Computed values

When Sn substituting for Ru at the Σ5 (310)[001] symmetric tilt grain boundary in CsCl-type RuAl (substituting for Ru 3.2 Å from the boundary plane, one solute atom per 0.84 nm²) is calculated with DFT (r2SCAN) (remark: not checked against measurements), the E_seg relative to a substitutional site in bulk RuAl (negative if bound) is 0.68 eV.